According to LAK on r2SCAN geometries, an O atom (bonded to 2 In and 2 Zn at 1.97 to 2.26 Å) in amorphous In-Ga-Zn-O (In:Ga:Zn = 1:3:2) (quenched sample no. 7, free of defects) (remark: such values missed their lab check; a learned potential made the glass; the sign means little, as η is near 1) has a nuclear quadrupole coupling constant C_Q of ¹⁷O of 1.29 MHz. At the r²SCAN level, an O atom (bonded to 1 In and 2 Ga; 2.53 Å from the defect) at interstitial H (charge +1; as a hydroxyl; nearest metals Zn at 2.3 Å, Zn at 2.4 Å, In at 2.5 Å, Ga at 2.7 Å and Ga at 3.4 Å) in amorphous InGaZnO4 of low density (5.53 g/cm³) (remark: such values missed their lab check; a learned potential made the glass) shows a nuclear quadrupole coupling constant C_Q of ¹⁷O of 4.64 MHz and an electric-field-gradient (EFG) asymmetry η of 0.72. At the r2SCAN with semicore states level, an O atom (bonded to 3 In at 2.06 to 2.15 Å) in amorphous In-Ga-Zn oxide (In:Ga:Zn = 10:1:1) (defect-free, quenched sample 2) (remark: such values missed their lab check; a learned potential made the glass) shows a nuclear quadrupole coupling constant C_Q of ¹⁷O of 5.01 MHz. At the HSE06 on r2SCAN geometries level, an O atom (bonded to 1 In, 1 Ga and 2 Zn; to 1 In, 1 Ga and 1 Zn without the defect; 2.86 Å from the defect) at interstitial H (charge -1; as H on metal; nearest metals Zn at 1.7 Å, In at 2.0 Å, Ga at 2.5 Å, Zn at 3.0 Å and In at 3.1 Å) in amorphous In-Ga-Zn-O (In:Ga:Zn = 4:2:3) (remark: such values missed their lab check; a learned potential made the glass; usually not the lowest form at this charge; includes a lasting rearrangement of the glass) shows a nuclear quadrupole coupling constant C_Q of ¹⁷O of -2.22 MHz. At the HSE06 on r2SCAN geometries level, an O atom (bonded to 2 In, 1 Ga and 1 Zn; 2.59 Å from the defect) at an O vacancy holding two H (charge 0; as two H on metals; the missing O was bonded to 2 In and 2 Zn; nearest metals Zn at 2.0 Å, In at 2.1 Å, In at 2.2 Å, Zn at 2.5 Å and Zn at 3.4 Å) in amorphous In-Ga-Zn-O (In:Ga:Zn = 2:1:1) (remark: such values missed their lab check; a learned potential made the glass) shows a nuclear quadrupole coupling constant C_Q of ¹⁷O of -2.95 MHz. According to HSE06 on r2SCAN geometries, an O atom (neighbours Ga at 1.87 Å (which has 5 O), In at 2.06 Å (5 O), In at 2.12 Å (5 O); 2.68 Å from the defect) at an O vacancy holding two H (charge 0; as two H on metals; the missing O was bonded to 3 In and 1 Zn; nearest metals In at 1.9 Å, In at 2.5 Å, In at 2.5 Å, Zn at 2.6 Å and In at 3.6 Å) in amorphous In-Ga-Zn-O (In:Ga:Zn = 5:1:3) (remark: such values missed their lab check; a learned potential made the glass) has a nuclear quadrupole coupling constant C_Q of ¹⁷O of -4.93 MHz and an electric-field-gradient (EFG) asymmetry η of 0.74. At the r²SCAN level, an O atom (bonded to 1 In, 1 Ga and 2 Zn; 3.96 Å from the defect) at interstitial H (charge +1; as a hydroxyl; nearest metals In at 2.5 Å, In at 2.6 Å, Zn at 2.7 Å, In at 2.8 Å and Zn at 2.8 Å) in amorphous In-Ga-Zn oxide (In:Ga:Zn = 1:1:2) (remark: such values missed their lab check; a learned potential made the glass) shows a nuclear quadrupole coupling constant C_Q of ¹⁷O of 2.65 MHz and an electric-field-gradient (EFG) asymmetry η of 0.71. At the r²SCAN level, an O atom (bonded to 2 In and 2 Zn; 3.59 Å from the defect) at an O vacancy holding two H (charge 0; as two H on metals; the missing O was bonded to 2 In, 1 Ga and 1 Zn; nearest metals Zn at 1.9 Å, In at 2.2 Å, Ga at 2.3 Å, In at 2.6 Å and Zn at 3.1 Å) in amorphous In-Ga-Zn oxide (In:Ga:Zn = 2:1:2) (remark: such values missed their lab check; a learned potential made the glass; includes a lasting rearrangement of the glass) shows a nuclear quadrupole coupling constant C_Q of ¹⁷O of 2.05 MHz and an electric-field-gradient (EFG) asymmetry η of 0.62. At the LAK on r2SCAN geometries level, an O atom (bonded to 2 In and 1 Ga at 1.86 to 2.16 Å) in amorphous In-Ga-Zn-O (In:Ga:Zn = 2:2:1) (quenched sample no. 2, free of defects) (remark: such values missed their lab check; a learned potential made the glass) shows a nuclear quadrupole coupling constant C_Q of ¹⁷O of 4.21 MHz. According to HSE06 on r2SCAN geometries, an O atom (bonded to 1 In, 1 Ga and 1 Zn; 2.66 Å from the defect) at an O vacancy holding one H (charge +1; as H on metal; the missing O was bonded to 3 In and 1 Ga; nearest metals In at 1.9 Å, In at 2.5 Å, In at 2.6 Å, Ga at 2.7 Å and Zn at 3.0 Å) in amorphous In-Ga-Zn oxide (In:Ga:Zn = 1:2:1) (remark: such values missed their lab check; a learned potential made the glass; includes a lasting rearrangement of the glass) has a nuclear quadrupole coupling constant C_Q of ¹⁷O of 5.84 MHz. At the HSE06 on r2SCAN geometries level, an O atom (bonded to 2 In and 2 Zn; 3.37 Å from the defect) at an O vacancy holding two H (charge +2; as one H on metal and a hydroxyl; the missing O was bonded to 2 In and 2 Zn; nearest metals Zn at 2.0 Å, In at 2.1 Å, In at 2.6 Å, Zn at 3.0 Å and Zn at 3.0 Å) in a-InZnO (In:Zn = 1:2) (remark: such values missed their lab check; a learned potential made the glass) shows a nuclear quadrupole coupling constant C_Q of ¹⁷O of 2.64 MHz. At the LAK on r2SCAN geometries level, an O atom (bonded to 2 In and 2 Zn; 2.78 Å from the defect) at an O vacancy (charge 0; the missing O was bonded to 1 In and 3 Zn; nearest metals Zn at 1.4 Å, Zn at 1.8 Å, Zn at 1.9 Å, In at 2.3 Å and Zn at 3.0 Å) in a-InZnO (In:Zn = 1:1) (remark: such values missed their lab check; a learned potential made the glass) shows a nuclear quadrupole coupling constant C_Q of ¹⁷O of 2.09 MHz. According to HSE06 on r2SCAN geometries, an O atom (bonded to 2 In, 1 Ga and 1 Zn at 1.93 to 2.22 Å) in amorphous In-Ga-Zn oxide (In:Ga:Zn = 5:1:6) (defect-free, quenched sample 3) (remark: such values missed their lab check; a learned potential made the glass; the sign means little, as η is near 1) has a nuclear quadrupole coupling constant C_Q of ¹⁷O of -2.23 MHz. At the r²SCAN level, an O atom (bonded to 1 Ga and 3 Zn; 3.04 Å from the defect) at an O vacancy holding one H (charge -1; as H on metal; the missing O was bonded to 2 Ga and 2 Zn; nearest metals Ga at 1.8 Å, Ga at 2.2 Å, Zn at 2.4 Å, Zn at 2.6 Å and Zn at 2.9 Å) in amorphous In-Ga-Zn-O (In:Ga:Zn = 1:3:6) (remark: such values missed their lab check; a learned potential made the glass; metals trap two of the electrons, and in HSE06 such forms are almost never as stable as charge +1) shows a nuclear quadrupole coupling constant C_Q of ¹⁷O of -2.56 MHz and an electric-field-gradient (EFG) asymmetry η of 0.66. According to HSE06 on r2SCAN geometries, an O atom (bonded to 2 Ga and 2 Zn at 1.87 to 2.14 Å) in amorphous In-Ga-Zn-O (In:Ga:Zn = 3:1:2) (quenched sample no. 5, free of defects) (remark: such values missed their lab check; a learned potential made the glass) has a nuclear quadrupole coupling constant C_Q of ¹⁷O of 3.48 MHz. At the HSE06 on r2SCAN geometries level, an O atom (bonded to 3 In; 3.95 Å from the defect) at interstitial H (charge +1; as a hydroxyl; nearest metals In at 2.4 Å, In at 2.5 Å, In at 2.6 Å, Ga at 3.1 Å and In at 3.1 Å) in amorphous In-Ga-Zn-O (In:Ga:Zn = 3:1:1) (remark: such values missed their lab check; a learned potential made the glass) shows a nuclear quadrupole coupling constant C_Q of ¹⁷O of 4.64 MHz.